DFT results

With PBEsol ΔSCF on r²SCAN+rVV10 geometries, we obtain for a surface Ni atom (bonded to 6 Al and 4 Ni, and to W of the adsorbate; 0.1 Å below the adsorbate-free surface's top heavy atom) beside reacted W(CO)6 (split into C5O5W (on Al and Ni) and CO (on Ni)) on bare NiAl(110) (coverage 1.08 per nm²) (remark: its lab check passed, but had no case like this; other products may be lower) a Ni 2p3/2 core-level binding energy relative to E_F (calibrated against one experimental peak) of 852.57 eV and a XPS chemical shift of Ni 2p3/2 from the substrate component of -0.30 eV.

Calculations on a surface Ni atom (bonded to 4 Si, and to N of the adsorbate; level with the adsorbate-free surface's top heavy atom) beside adsorbed atomic N on clean (010)-oriented NiSi surface (Pnma convention, b shorter than a and c) (coverage 0.89 per nm²) with r²SCAN ΔSCF on r²SCAN+rVV10 geometries (remark: its lab check passed, but had no case like this; the thin slab distorts; the surface is metastable, as it has a lower form; its calibration, in a metal, may not carry over) yield a Ni 2p3/2 core-level binding energy relative to E_F (calibrated against one experimental peak) of 852.72 eV.